DFT results

With DFT-r2SCAN, we obtain for VTi2ScN2 in Amm2 a volumetric mass density of 4.86 g/cm^3, an energy above the convex hull of competing phases of 165 meV atom⁻¹, a crystal binding energy relative to isolated atoms of 5.90 eV atom⁻¹ and a N(E_F) of 0.34 per eV per atom.

With phonons at Γ and the response to a field (r2SCAN), we obtain for Cu2SiTe3 in Cc (temperature: 900, bands: hse06, carriers: holes, doping: 19) a low-frequency dielectric constant used as input to AMSET of 15.9 and an effective polar optical phonon energy ħω_po of 27 meV.